hybrid DFT (HSE06) run on CsLaTa2O7 (P4/mmm) finished: computed bandgap = 3.83 eV
DFT (r2SCAN) run on tetragonal ScRe4Al8 (I4/mmm) finished: computed bandgap = 0.00 eV
GW (G₀W₀@r²SCAN) run on tetragonal Li3AuS2 (P4_2/mcm), start: r²SCAN finished: computed bandgap = 3.29 eV
r²SCAN+U run on tetragonal K3Co4O8 (P4mm) finished: computed bandgap = 0.00 eV
hybrid DFT (HSE06) run on monoclinic LiAc2TaO6 (P2_1/c) finished: computed bandgap = 5.71 eV
DD-r²SCANH with spin-orbit coupling run on cubic Cs2CuRhBr6 (Fm-3m) finished: computed bandgap = 0.84 eV
hybrid DFT (HSE06) run on orthorhombic Ba2CdP2 (Cmc2_1) finished: computed bandgap = 1.37 eV
hybrid DFT (HSE06) run on trigonal NaIrS2 (P-3m1) finished: computed bandgap = 2.22 eV
HSEsol run on cubic LiMoO2 (F-43m) finished: computed bandgap = 2.89 eV
DD-r²SCANH with spin-orbit coupling run on orthorhombic K2PtTe2 (Immm) finished: computed bandgap = 1.75 eV
DFT (r2SCAN) run on tetragonal Rb2HgF4 (I4/mmm) finished: computed bandgap = 2.41 eV
hybrid DFT (HSE06) run on CsPbI2Br perovskite (P4/mmm) finished: computed bandgap = 1.80 eV